PBE0-D3(BJ)/SMD//B3LYP-D4 gives the MoO2(OH)-OMoO2OH + 2 HF reaction (aqueous, Mo-O cleavage, MoO3 cluster model) (3 additional explicit water molecules, 1 M preassociated etchant, incoming ligand binds to the metal first) (remark: this method missed its lab check; includes the metal's uptake of water; the metal may hold too few waters; forms with a further bridge, which can be much lower, were left out) a ΔG of INT3 vs. separated reactants (bond intact, new ligand other than H2O on the metal, 25 °C) of -4.8 kJ/mol and a relative Gibbs energy of the post-reaction complex (25 °C, separated reactants as zero) of 9.6 kJ/mol.
PBE0-D3(BJ)/SMD//B3LYP-D4 predicts that the aqueous cleavage of the Ti-N bond of Ti(OH)3-NH2 (a cluster model of the oxidised surface of a nitride of Ti) by H2O2 (keeping its O-O bond) (3 further explicit waters, etchant at 1 mol/L, a path on which the metal first binds the new group) (remark: this method missed its lab check; includes the metal's uptake of water; the metal may hold too few waters) has a ΔG of INT3 vs. separated reactants (bond intact, new ligand other than H2O on the metal, 25 °C) of -55.6 kJ/mol, a relative Gibbs energy of TS4 (Ti-N bond breaking, 25 °C, separated reactants set to zero) of -7.4 kJ/mol and a relative Gibbs energy of the post-reaction complex (25 °C, separated reactants as zero) of -54.3 kJ/mol.
LC-ωPBE-D3(BJ)/SMD//B3LYP-D4 predicts that the aqueous cleavage of the B-N bond of B(OH)2-NHB(NH2)2 (a cluster model of boron nitride) by F⁻ (3 extra explicit H2O, [etchant] = 1 M, associative pathway) (remark: this method missed its lab check) has a free energy of adduct intermediate IM3 with respect to the isolated reactants at 25 °C of 62.2 kJ/mol, a relative Gibbs energy of TS4 (B-N bond breaking, 25 °C, separated reactants set to zero) of 81.2 kJ/mol and a relative Gibbs energy of the post-reaction complex (25 °C, separated reactants as zero) of 14.3 kJ/mol.
ωB97M-V/C-PCM//B3LYP-D4 predicts that the hydrolysis of Si(NH2)2(OH)-OSiH3 (a SiON cluster model) at the Si-O bond by liquid water (associative reaction in pure water with 3 more waters included explicitly) (remark: this method missed its lab check) has a free energy of adduct intermediate IM3 with respect to the isolated reactants at 25 °C of -19.6 kJ/mol, a relative Gibbs energy of TS4 (Si-O bond breaking, 25 °C, separated reactants set to zero) of 42.0 kJ/mol and a relative Gibbs energy of the post-reaction complex (25 °C, separated reactants as zero) of -10.4 kJ/mol.
r2SCAN-D4/SMD//B3LYP-D4 predicts that the wet-etch step in which aqueous H2O2 breaks the Ge-O bond of the GeO2 cluster model Ge(OH)F2-OGe(OH)3 while keeping its own O-O bond (3 extra explicit H2O, [etchant] = 1 M, associative pathway) (remark: this method missed its lab check) has a free energy of adduct intermediate IM3 with respect to the isolated reactants at 25 °C of -3.7 kJ/mol, a free energy of the H-transfer transition state TS4 relative to the isolated reactants at 25 °C of -0.8 kJ/mol, a free energy of the adduct INT4 relative to the isolated reactants at 25 °C of 0.9 kJ/mol, a relative Gibbs energy of transition state 5 (Ge–O scission, 25 °C, separated reactants = 0) of 11.5 kJ/mol and a relative Gibbs energy of the post-reaction complex (25 °C, separated reactants as zero) of 0.2 kJ/mol.
PBE0-D3(BJ)/SMD//B3LYP-D4 gives the aqueous cleavage of the Si-O bond of SiF3-OB(OH)3⁻ (a cluster model of borosilicate glass) by water (helped by H3PO4) (3 extra explicit H2O, [etchant] = 1 M, associative pathway) (remark: this method missed its lab check) a free energy of adduct intermediate IM3 with respect to the isolated reactants at 25 °C of -3.2 kJ/mol, a Gibbs energy change from the isolated reactants to the fourth transition state (silicon–oxygen bond formation) at 25 °C of 25.7 kJ/mol, a free energy of the adduct INT4 relative to the isolated reactants at 25 °C of 2.7 kJ/mol, a relative Gibbs energy of transition state 5 (Si–O scission, 25 °C, separated reactants = 0) of 20.5 kJ/mol and a relative Gibbs energy of the post-reaction complex (25 °C, separated reactants as zero) of -10.4 kJ/mol.
r2SCAN-D4/SMD//B3LYP-D4 gives Si-N scission by H3PO4 (aqueous, H-rich nitride or polysilazane cluster model SiH(NH2)2-NHSiH3) (3 extra explicit H2O, [etchant] = 1 M, associative pathway) (remark: this method missed its lab check) a free energy of adduct intermediate IM3 with respect to the isolated reactants at 25 °C of -54.9 kJ/mol, a free energy of the adduct INT4 relative to the isolated reactants at 25 °C of -86.6 kJ/mol, a relative Gibbs energy of transition state 5 (Si–N scission, 25 °C, separated reactants = 0) of -68.3 kJ/mol and a relative Gibbs energy of the post-reaction complex (25 °C, separated reactants as zero) of -105.4 kJ/mol.
PBE0-D3(BJ)/SMD//B3LYP-D4 gives the cleavage of the Si–O bond of Si(OH)F2-OH by F⁻ in water (3 extra explicit H2O, [etchant] = 1 M, associative pathway) (remark: this method missed its lab check) a free energy of adduct intermediate IM3 with respect to the isolated reactants at 25 °C of 30.3 kJ/mol and a relative Gibbs energy of TS4 (Si-O bond breaking, 25 °C, separated reactants set to zero) of 33.2 kJ/mol.
r2SCAN-D4/SMD//B3LYP-D4 gives the aqueous cleavage of the Si-N bond of SiF3-NHSi(OH)3 (a cluster model of silicon nitride) by OH⁻ (3 further explicit waters, etchant at 1 mol/L, associative path) (remark: this method missed its lab check) a free energy of adduct intermediate IM3 with respect to the isolated reactants at 25 °C of -84.4 kJ/mol, a relative Gibbs energy of TS4 (Si-N bond breaking, 25 °C, separated reactants set to zero) of -71.6 kJ/mol and a relative Gibbs energy of the post-reaction complex (25 °C, separated reactants as zero) of -112.7 kJ/mol.
LC-ωPBE-D3(BJ)/SMD//B3LYP-D4 predicts that the oxidation of the Ge–Si bond in the SiGe cluster model Ge(OH)3-SiH3 by H2O2 in aqueous solution (reactants plus 3 explicit H2O, etchant conc. 1 M, multistep oxidative route) (remark: this method missed its lab check) has a Gibbs energy of the third intermediate relative to the separated reactants (with the bond broken and nothing in its place, 25 °C) of 52.4 kJ/mol, a Gibbs energy of the fourth intermediate relative to the separated reactants (with the bond broken and nothing in its place, 25 °C) of 6.4 kJ/mol, a Gibbs energy of the fifth transition state relative to the separated reactants (Ge-O forms, O-O breaks and H transfer, 25 °C) of 118.6 kJ/mol and a relative Gibbs energy of the post-reaction complex (25 °C, separated reactants as zero) of -421.0 kJ/mol.
r2SCAN-D4/SMD//B3LYP-D4 predicts that Hf-O bond breaking by HF2⁻(aq) in HfO2 modeled as a Hf(OH)3-OHf(OH)3 cluster (no further explicit waters, etchant at 1 mol/L, a path on which the metal first binds the new group) (remark: this method missed its lab check; a structure keeps a stray imaginary mode; includes the metal's uptake of water; the metal may hold too few waters; with so few waters the separated reactants lie too high, so the etchant seems too reactive; forms with a further bridge, which can be much lower, were left out) has a ΔG of INT3 vs. separated reactants (bond intact, new ligand other than H2O on the metal, 25 °C) of -114.3 kJ/mol.
r2SCAN-D4/SMD//B3LYP-D4 predicts that the aqueous cleavage of the Si-O bond of SiF3-OSi(OH)3 (a cluster model of SiO2) by acid hydrolysis with H3O⁺ (3 further explicit waters, etchant at 1 mol/L, associative path) (remark: this method missed its lab check; probably too high, as the hydronium must stay beside the bond) has a free energy of adduct intermediate IM3 with respect to the isolated reactants at 25 °C of 53.7 kJ/mol, a relative Gibbs energy of TS4 (Si-O bond breaking, 25 °C, separated reactants set to zero) of 63.3 kJ/mol and a relative Gibbs energy of the post-reaction complex (25 °C, separated reactants as zero) of 43.0 kJ/mol.
PBE0-D3(BJ)/SMD//B3LYP-D4 predicts that the cleavage of the In–O bond of [In(OH)3-OSi(OH)3]⁻ (a cluster model for indium silicate) by HF2⁻ in water (3 extra explicit H2O, [etchant] = 1 M, incoming ligand coordinates to the metal first) (remark: this method missed its lab check; continuum solvation is poor at so high a charge; includes the metal's uptake of water; the metal may hold too few waters; forms with a further bridge, which can be much lower, were left out) has a ΔG of INT3 vs. separated reactants (bond intact, new ligand other than H2O on the metal, 25 °C) of -0.4 kJ/mol, a relative Gibbs energy of TS4 (In-O bond breaking, 25 °C, separated reactants set to zero) of 3.8 kJ/mol and a relative Gibbs energy of the post-reaction complex (25 °C, separated reactants as zero) of -13.4 kJ/mol.
LC-ωPBE-D3(BJ)/SMD//B3LYP-D4 predicts that NH3-facilitated water attack on cluster-modeled SiO2 (SiF3-OSi(OH)3) with Si-O bond rupture in an aqueous medium (3 extra explicit H2O, [etchant] = 1 M, associative pathway) (remark: this method missed its lab check) has a free energy of adduct intermediate IM3 with respect to the isolated reactants at 25 °C of -27.4 kJ/mol, a Gibbs free energy of the fourth transition state (3 H transfers) relative to the separated reactants at 25 °C of 7.0 kJ/mol, a free energy of the adduct INT4 relative to the isolated reactants at 25 °C of -0.1 kJ/mol, a relative Gibbs energy of transition state 5 (Si–O scission, 25 °C, separated reactants = 0) of 8.7 kJ/mol and a relative Gibbs energy of the post-reaction complex (25 °C, separated reactants as zero) of -45.2 kJ/mol.
ωB97M-V/SMD//B3LYP-D4 predicts that the aqueous cleavage of the Si-O bond of Si(OSiH3)F2-OSiH3 (a cluster model of SiO2) by water (helped by acetic acid) (3 extra explicit H2O, [etchant] = 1 M, associative pathway) (remark: this method missed its lab check) has a free energy of adduct intermediate IM3 with respect to the isolated reactants at 25 °C of 40.9 kJ/mol, a relative Gibbs energy of TS4 (Si-O bond breaking, 25 °C, separated reactants set to zero) of 41.2 kJ/mol and a relative Gibbs energy of the post-reaction complex (25 °C, separated reactants as zero) of 30.9 kJ/mol.
LC-ωPBE-D3(BJ)/SMD//B3LYP-D4 predicts that the aqueous cleavage of the In-O bond of In(OH)2(H2O)-OZn(OH)(H2O)2 (a cluster model of an oxide of In, Ga, Zn or Sn, such as IGZO or ITO) by HF2⁻ (3 further explicit waters, etchant at 1 mol/L, a path on which the metal first binds the new group) (remark: this method missed its lab check; includes the metal's uptake of water; the metal may hold too few waters; forms with a further bridge, which can be much lower, were left out) has a ΔG of INT3 vs. separated reactants (bond intact, new ligand other than H2O on the metal, 25 °C) of -14.4 kJ/mol, a relative Gibbs energy of TS4 (In-O bond breaking, 25 °C, separated reactants set to zero) of -10.1 kJ/mol and a relative Gibbs energy of the post-reaction complex (25 °C, separated reactants as zero) of -16.0 kJ/mol.
DLPNO-CCSD(T)/CBS//B3LYP-D4 plus ωB97M-V/SMD solvation predicts that the Si–N bond-breaking reaction between HF and Si(NH2)F2-NH2 (silicon nitride in the cluster approximation) under aqueous conditions (3 extra explicit H2O, [etchant] = 1 M, associative pathway) (remark: this method missed its lab check) has a free energy of adduct intermediate IM3 with respect to the isolated reactants at 25 °C of -50.1 kJ/mol, a Gibbs energy change from the isolated reactants to the fourth transition state (silicon–fluorine bond formation) at 25 °C of -18.0 kJ/mol, a free energy of the adduct INT4 relative to the isolated reactants at 25 °C of -109.8 kJ/mol, a relative Gibbs energy of transition state 5 (Si–N scission, 25 °C, separated reactants = 0) of -57.2 kJ/mol and a relative Gibbs energy of the post-reaction complex (25 °C, separated reactants as zero) of -74.7 kJ/mol.
ωB97M-V/SMD//B3LYP-D4 gives Si–N bond cleavage in the silicon nitride cluster model SiF3-N(SiH3)2 by HF with HCl in aqueous solution (explicit solvation by 3 extra waters, 1 molar etchant in preassociated form, associative channel) (remark: this method missed its lab check) a free energy of adduct intermediate IM3 with respect to the isolated reactants at 25 °C of -18.7 kJ/mol, a relative Gibbs energy of TS4 (Si-N bond breaking, 25 °C, separated reactants set to zero) of -5.7 kJ/mol and a relative Gibbs energy of the post-reaction complex (25 °C, separated reactants as zero) of -51.9 kJ/mol.
LC-ωPBE-D3(BJ)/SMD//B3LYP-D4 gives H3O⁺-assisted cleavage of the Si–O bond by HF in water for the Si(OH)3-OSi(OH)3 cluster model of SiO2 (explicit solvation by 3 extra waters, 1 molar etchant in preassociated form, associative channel) (remark: this method missed its lab check) a free energy of adduct intermediate IM3 with respect to the isolated reactants at 25 °C of 43.3 kJ/mol and a relative Gibbs energy of the post-reaction complex (25 °C, separated reactants as zero) of 16.8 kJ/mol.